First-principles data

CaVIrGe₂ in I4̄m2 was studied in HISS, where its calculated band gap equals 0.00 eV.